crystal & space group & system & theory & E_surf [J m⁻²] \\
\hline
CsRbTlSb & Imm2 & (010) surface, 9.3 Å film & HSE06 & 0.20 \\
Zr-Pt-Pd compound Zr6PtPd & No. 139 & (100) face, 7.0 Å thick layer & EAM (force field) & 1.43 \\
Y-Zn-In compound Y2ZnIn & No. 123 & (110) face, 7.6 Å thick layer & r2SCAN+SOC & 1.07 \\
(010)-oriented ordered Hg0.6Zn0.4Te surface & No. 44 & 11.2 Å thick layer & HSE06 & 0.14 \\